When neutral Hf on the Al site (HfAl) (site 2 of 4) in Al4HfZrC5 (No. 160) (periodic cell with 33 atoms) is calculated with PBE, the mean outward shift of the defect site's first shell of neighbours is 0.092 Å and the largest shift of a host atom is 0.142 Å.
We ran LDA on a neutral Zr vacancy (VZr) in ZrTi3O8 (No. 65) (periodic cell with 48 atoms) and found that its mean outward shift of the defect site's first shell of neighbours is 0.119 Å and its largest shift of a host atom is 0.179 Å.
When a neutral Se vacancy (VSe) in NaCl-type LaSe (periodic cell with 32 atoms) is calculated with r2SCAN, the mean outward shift of the defect site's first shell of neighbours is 0.015 Å and the largest shift of a host atom is 0.015 Å.
When a neutral Se-on-Mo antisite (next to 6 S) in MoSSe (P-6m2) (under +0.8% of biaxial strain in the (0001) plane, 24-atom cell) is calculated with PBE+D3(BJ), the mean outward shift of the defect site's first shell of neighbours is 0.090 Å and the largest shift of a host atom is 0.129 Å.
We ran r2SCAN on a neutral Al vacancy (VAl) in B2 RuAl (No. 221) (periodic cell with 32 atoms) and found that its mean outward shift of the defect site's first shell of neighbours is -0.074 Å and its largest shift of a host atom is 0.074 Å.
We ran PBE on a neutral Fe vacancy (VFe) (12-fold site) in Cu2Sb-type Fe2As (periodic cell with 24 atoms) and found that its mean outward shift of the defect site's first shell of neighbours is -0.063 Å and its largest shift of a host atom is 0.224 Å.
We ran PBE on a neutral S vacancy (VS) (next to 4 Cd) in Cd5HgS2Se4 (No. 156) (periodic cell with 36 atoms) and found that its mean outward shift of the defect site's first shell of neighbours is -0.029 Å and its largest shift of a host atom is 0.746 Å.
When a neutral Si vacancy (VSi) (site 1 of 4) in Si4Ge3Sn (No. 25) (periodic cell with 32 atoms) is calculated with LDA, the mean outward shift of the defect site's first shell of neighbours is -0.260 Å and the largest shift of a host atom is 0.335 Å.